According to r2SCAN+rVV10, the reaction NH3(g) → NH2* + H* (dissociative adsorption; NH2 goes to the Ga atom and H to the N atom) at two bonded surface atoms (bare Ga and bare N) on clean GaN(10-10), strained by +3.0% in its plane (1.40 nm² cell) has a length of the new N-Ga bond in the product of 1.86 Å and a length of the new H-N bond in the product of 1.02 Å.